DFT results

Formula; Symmetry; Theory; Result
magnesium scandium oxide (MgSc2O4); Fd-3m; r2SCAN; "fraction of the positive contribution to thermal expansion canceled by modes with negative Grüneisen parameters at 300 K (r2SCAN) 2 %; r2SCAN full-QHA average linear CTE at 300 K 6.9 ppm/K"
La2CaBaO2F6; R3m; r2SCAN; "fraction of the positive contribution to thermal expansion canceled by modes with negative Grüneisen parameters at 300 K (r2SCAN) 1 %; r2SCAN full-QHA average linear CTE at 300 K 18.6 ppm/K; absolute difference between the r2SCAN mean linear thermal expansion coefficient at 300 K and 17 × 10⁻⁶/K 0.4 ppm/K"
Sc2GeO5; C2/c; r2SCAN; "fraction of the positive contribution to thermal expansion canceled by modes with negative Grüneisen parameters at 300 K (r2SCAN) 8 %; r2SCAN full-QHA average linear CTE at 300 K 4.2 ppm/K"